r²SCAN on r²SCAN+rVV10 geometries gives reacted SiH3(NiPr2) (split into C6H16NSi (on Mo) and H (on Mo)) on bare Mo(110) (coverage 0.89 per nm²) (remark: other products may be lower) a work function after adsorption of 3.90 eV.

r²SCAN on r²SCAN+rVV10 geometries predicts that reacted O2 (turned into HO2 (with H from the slab, on Ru)) on Ru(0001) fully covered with fcc-site H (areal coverage of 0.99 per square nanometer) (remark: other products may be lower) has a work function after adsorption of 4.80 eV.